## amorphous phase of In-Ga-Zn-O with 1:4:1 cation stoichiometry, O atom (bonded to 3 Ga and 1 Zn; 3.95 Å from the defect) at an O vacancy with one H 3.1 Å away (charge -1; as H on metal; the missing O was bonded to 3 Ga; the metals nearest to the vacant site are Ga at 1.6 Å, Ga at 2.3 Å, Ga at 2.6 Å, Ga at 3.0 Å and Zn at 3.2 Å)
r2SCAN meta-GGA results
remark: such values missed their lab check; a learned potential made the glass; it may ionize in a larger cell; metals trap two of the electrons, and in HSE06 such forms are almost never as stable as charge +1; includes a lasting rearrangement of the glass
electric quadrupole coupling constant C_Q of the O-17 nucleus: 2.15 MHz
η (EFG): 0.86